First-principles data

PBEsol on HSE06 geometries predicts that niobium incorporated on the gallium sublattice in monoclinic gallium(III) oxide (charge +1, spin 1/2, on the Ga site with 6 O at a mean 2.00 Å, about Cs symmetry, nucleus: O with 2 Ga at 1.85 to 1.97 Å and 1 Nb at 2.00 Å, 2.0 Å from the atom with the most spin, mean of 2 alike) has a Fermi contact hyperfine coupling a_iso of ¹⁷O of 3.93 MHz, a ¹⁷O dipolar hyperfine coupling T (A∥ = a_iso + 2T) of -3.99 MHz, a ¹⁷O NQCC of -3.10 MHz and a net spin within the atom's Voronoi cell of 0.041 electrons.

RPBE//r²SCAN+rVV10 gives a neutral As atom on Si's site in clean Si(001)-2×1 terminated by a monolayer of Ge (surface cell area 2.36 nm²) (remark: r2SCAN+rVV10 missed its lab check; may include the trapping of the dopant's carrier; the reference's carrier lies at the surface, so it depends on that one's depth) an energy change on moving the atom from the ninth to the second layer of -0.58 eV.